With detailed balance with unit sticking on r²SCAN+rVV10//rev-vdW-DF2, we obtain for AlH3(N(CH3)3) adsorbed on Al-terminated D023-ZrAl3(110) (remark: the same calculation in rev-vdW-DF2 missed its lab check on binding energies; some starts fell apart, so it may be short-lived) a log10 of the desorption rate constant in s⁻¹ (200 °C) of -2.5, a log10 of the desorption rate constant in s⁻¹ (300 °C) of 0.9 and a log10 of the desorption rate constant in s⁻¹ (400 °C) of 3.4. Calculations on CF2C(OH)CHC(CF3)OH on the Al/Cu-terminated η2-CuAl(001) surface, with a the longest and b the shortest cell axis with detailed balance with unit sticking on optB88-vdW//rev-vdW-DF2 (remark: the same calculation in rev-vdW-DF2 missed its lab check on binding energies) yield a log10 of the desorption rate constant in s⁻¹ (200 °C) of -7.7, a log10 of the desorption rate constant in s⁻¹ (300 °C) of -2.9 and a log10 of the desorption rate constant in s⁻¹ (400 °C) of 0.5. With detailed balance with unit sticking on rev-vdW-DF2, we obtain for SiF4 on the (111) surface of platinum (remark: this method missed its lab check on binding energies) a log10 of the desorption rate constant in s⁻¹ (200 °C) of 13.0, a log10 of the desorption rate constant in s⁻¹ (300 °C) of 13.2 and a log10 of the desorption rate constant in s⁻¹ (400 °C) of 13.3. With detailed balance with unit sticking on RPBE//rev-vdW-DF2, we obtain for Si2H6 adsorbed on the (010) surface of NiSi with mixed Ni/Si termination (lattice parameters b < a < c) (remark: the same calculation in rev-vdW-DF2 missed its lab check on binding energies; an adsorbate has partly split) a log10 of the desorption rate constant in s⁻¹ (200 °C) of 12.3, a log10 of the desorption rate constant in s⁻¹ (300 °C) of 13.2 and a log10 of the desorption rate constant in s⁻¹ (400 °C) of 13.8. Calculations on Cu(P(CH3)3)Cp adsorbed on Cu(111) with detailed balance with unit sticking on rev-vdW-DF2 (remark: this method missed its lab check on binding energies) yield a log10 of the desorption rate constant in s⁻¹ (200 °C) of -0.7, a log10 of the desorption rate constant in s⁻¹ (300 °C) of 2.4 and a log10 of the desorption rate constant in s⁻¹ (400 °C) of 4.5. With detailed balance with unit sticking on optB88-vdW//rev-vdW-DF2, we obtain for F(ads) on CoSi2(110), Co/Si-terminated (remark: the same calculation in rev-vdW-DF2 missed its lab check on binding energies) a log10 of the desorption rate constant in s⁻¹ (200 °C) of -39.0, a log10 of the desorption rate constant in s⁻¹ (300 °C) of -29.7 and a log10 of the desorption rate constant in s⁻¹ (400 °C) of -23.1. With detailed balance with unit sticking on rev-vdW-DF2, we obtain for Rh(CH2CHCHCH2)Cp adsorbed on Rh(100) (remark: this method missed its lab check on binding energies; an adsorbate's ring lies on the surface, and has nearly left its metal) a log10 of the desorption rate constant in s⁻¹ (200 °C) of -25.3, a log10 of the desorption rate constant in s⁻¹ (300 °C) of -17.7 and a log10 of the desorption rate constant in s⁻¹ (400 °C) of -12.4. Calculations on CH3OH adsorbed on Si-terminated ZrSi2(021) (axes c < a < b) with detailed balance with unit sticking on rev-vdW-DF2 (remark: this method missed its lab check on binding energies) yield a log10 of the desorption rate constant in s⁻¹ (200 °C) of 8.9, a log10 of the desorption rate constant in s⁻¹ (300 °C) of 10.1 and a log10 of the desorption rate constant in s⁻¹ (400 °C) of 10.9. Calculations on adsorbed MoCl4 on the Mo–Si-terminated t-MoSi2(110) surface (t = tetragonal) with detailed balance with unit sticking on r²SCAN+rVV10//rev-vdW-DF2 (remark: the same calculation in rev-vdW-DF2 missed its lab check on binding energies) yield a log10 of the desorption rate constant in s⁻¹ (200 °C) of -34.7, a log10 of the desorption rate constant in s⁻¹ (300 °C) of -25.4 and a log10 of the desorption rate constant in s⁻¹ (400 °C) of -19.0. With detailed balance with unit sticking on r²SCAN+rVV10//rev-vdW-DF2, we obtain for AlFI2 adsorbed on Al-terminated NiAl(100) (remark: the same calculation in rev-vdW-DF2 missed its lab check on binding energies) a log10 of the desorption rate constant in s⁻¹ (200 °C) of -15.7, a log10 of the desorption rate constant in s⁻¹ (300 °C) of -10.0 and a log10 of the desorption rate constant in s⁻¹ (400 °C) of -6.1. Calculations on Sc(Me-amd)3 adsorbed on Al/Sc-terminated Al3Sc(111) (Me-amd: N,N'-dimethylacetamidinate) with detailed balance with unit sticking on optB88-vdW//rev-vdW-DF2 (remark: the same calculation in rev-vdW-DF2 missed its lab check on binding energies) yield a log10 of the desorption rate constant in s⁻¹ (200 °C) of -6.3, a log10 of the desorption rate constant in s⁻¹ (300 °C) of -1.3 and a log10 of the desorption rate constant in s⁻¹ (400 °C) of 2.1.